fluorinated (10-10)-oriented wurtzite ZnO, fluorine areal density 11.9×10¹⁴ cm⁻², ligand transfer F* + Al(CH3)3 → CH3* + AlF(CH3)2, which hands CH3 to a top Zn atom (originally bonded to 4 F and 1 O), simulation cell with a 1.34 nm² cross-section parallel to the surface by rev-vdW-DF2//r2SCAN+rVV10 (remark: r2SCAN+rVV10 missed its lab check on barriers; a higher saddle may lie on the way; a lower path may exist; a more strongly bound state lies off this path; the saddle may be that of another motion; the surface is metastable, as it has a lower form) => overall barrier including desorption (largest rise from any state to a later one) 1.26 eV